Formula, Space group, Functional, E_form [eV atom⁻¹]
Ta4Nb5W, "Amm2, orthorhombic", PBEsol, 0.0